Calculated properties

## Cu11O3 in Cmme
r²SCAN results
formation energy from the elements: -0.28 eV atom⁻¹

## Zr3Os2Hg2 in R3
r²SCAN results
formation energy from the elements: -0.25 eV atom⁻¹

## La3LiSiS7 in P63
r2SCAN+rVV10 results
formation energy from the elements: -2.06 eV atom⁻¹

## Zr4Y2C3N3 in P21/m
r²SCAN results
formation energy from the elements: -1.46 eV atom⁻¹